Simulation summary

Calculations on Ga4AlAs3N2 (C2, No. 5) with DFT-r2SCAN yield a minimum optical phonon frequency ω_min at the Γ point (imaginary modes negative) of 110.3 1/cm. With DFT-PBEsol, we obtain for CoAlSi (P21/m, No. 11) a minimum optical phonon frequency ω_min at the Γ point (imaginary modes negative) of 181.3 1/cm. With SOGGA, we obtain for L12-ordered Ni3Co (+0.8% biaxial strain parallel to (001)) a minimum optical phonon frequency ω_min at the Γ point (imaginary modes negative) of 208.9 1/cm. With DFT-r2SCAN, we obtain for BaRh2Sn (R-3m) (+1.5% uniaxial strain along [0001]) a minimum optical phonon frequency ω_min at the Γ point (imaginary modes negative) of 53.19 1/cm. Calculations on K2AgIrH6 (P-3m1, No. 164) with DFT-HSE06 yield a minimum optical phonon frequency ω_min at the Γ point (imaginary modes negative) of 16.84 1/cm. Calculations on Ti2Sn (P63/mmc) with DFT-PBEsol yield a minimum optical phonon frequency ω_min at the Γ point (imaginary modes negative) of 66.25 1/cm. Calculations on copper aluminum diselenide (CuAlSe2) (P42/m, No. 84) (+2.25% biaxial strain parallel to (001)) with MACE-MPA-0 (machine-learned potential) yield a minimum optical phonon frequency ω_min at the Γ point (imaginary modes negative) of 17.38 1/cm. Calculations on Cs2Li2SSe (P4mm) with DFT-PBEsol yield a minimum optical phonon frequency ω_min at the Γ point (imaginary modes negative) of 57.46 1/cm, an average κL at 300 K of 1.339 W m-1 K-1, a κph ∥ c at 300 K of 0.759 W m-1 K-1, an average κL at 300 K (isotopically pure) of 1.345 W m-1 K-1, a mean electronic dielectric constant ε∞ of 4.495 and a n∞ (orientational average) of 2.120. With HISS, we obtain for HfSiCSn (P3m1, No. 156) (with the lattice vectors of GeSiCSn) a minimum optical phonon frequency ω_min at the Γ point (imaginary modes negative) of 98.36 1/cm. With DFT-PBEsol, we obtain for La4Cd3Ga (R-3m, No. 166) a minimum optical phonon frequency ω_min at the Γ point (imaginary modes negative) of 47.48 1/cm. Calculations on SbNO (Cc, No. 9) (ε_biax = +1% in the (001) plane, all other strains zero) with DFT-PBEsol yield a minimum optical phonon frequency ω_min at the Γ point (imaginary modes negative) of 126.6 1/cm, a mean electronic dielectric constant ε∞ of 4.341 and a n∞ (orientational average) of 2.083. With r2SCAN+D3(BJ), we obtain for ZrSn2S2Se4 (P3m1, No. 156) a minimum optical phonon frequency ω_min at the Γ point (imaginary modes negative) of 20.15 1/cm. With DFT (LDA), we obtain for Sn2Se3 (R-3m) a minimum optical phonon frequency ω_min at the Γ point (imaginary modes negative) of 55.46 1/cm. With DFT-r2SCAN, we obtain for ordered Mg0.5Hg0.5S0.25Se0.25Te0.5 (Cmm2, No. 35) (with the lattice vectors of Cd2Hg2SSeTe2) a minimum optical phonon frequency ω_min at the Γ point (imaginary modes negative) of 15.00 1/cm. With DFT-PBEsol, we obtain for Al3BN2Sb2 (P3m1, No. 156) a minimum optical phonon frequency ω_min at the Γ point (imaginary modes negative) of 22.75 1/cm. With DFT-r2SCAN, we obtain for Ba2RuInO6 (Fm-3m, No. 225) (remark: not the ground state) a minimum optical phonon frequency ω_min at the Γ point (imaginary modes negative) of 72.32 1/cm.